DFT results

an extra O atom in amorphous Ta50N32O18, in one cell, at the highest saddle of the easiest endless path, with nearby atoms Ta 1.99, Ta 2.02, Ta 2.08 Å away
functional: DFT-r2SCAN
remark: a learned potential made the glass
imaginary vibrational frequency of O in the fixed host (lowest of three modes): 186 cm⁻¹
second-highest of the three vibrational frequencies of O in the frozen host: 527 1/cm
highest of the three O vibrational frequencies with host atoms fixed: 742 1/cm

additional O atom in a-W₄N, in one cell, at the highest saddle of the easiest endless path, with nearby atoms W 1.93, W 1.95, W 2.16, W 2.19 Å away
functional: DFT-r2SCAN
remark: a learned potential made the glass
imaginary vibrational frequency of O in the fixed host (lowest of three modes): 132 cm⁻¹
second-highest of the three vibrational frequencies of O in the frozen host: 392 1/cm
highest of the three O vibrational frequencies with host atoms fixed: 780 1/cm

additional O atom in a-W₃₆Si₁₄N₅₀, in one cell, at the highest saddle of the easiest endless path, with nearby atoms Si 1.64, Si 1.66, N 2.16 Å away
functional: DFT-r2SCAN
remark: a learned potential made the glass
imaginary vibrational frequency of O in the fixed host (lowest of three modes): 181 cm⁻¹
second-highest of the three vibrational frequencies of O in the frozen host: 502 1/cm
highest of the three O vibrational frequencies with host atoms fixed: 965 1/cm